1. 4H-SiC, (Sc$_\text{Si}$–C$_\text{i}$) defect complex, 4H polytype, charge -2, spin 1/2, on the quasi-cubic site of Si, about Cs symmetry, nucleus: Si with 5 C at 1.86 to 1.94 Å, 1.86 Å from the atom with the most spin: HSE06 (remark: the isotropic part lacks core polarization) ²⁹Si Fermi contact term 35.4 MHz, anisotropic HF interaction constant b for ²⁹Si (defined by A∥ = a + 2b) -1.62 MHz
2. Si, (In$_\text{Si}$–Cr$_\text{i}$) defect complex, charge 0, spin 5/2, about C3v symmetry, nucleus: Si with 3 Si at 2.33 to 2.37 Å, 1 In at 2.60 Å and 1 Cr at 2.81 Å, 2.81 Å from the atom with the most spin, mean of 3 alike: HSE06 (remark: the isotropic part lacks core polarization) ²⁹Si Fermi contact term -0.56 MHz, anisotropic HF interaction constant b for ²⁹Si (defined by A∥ = a + 2b) -1.36 MHz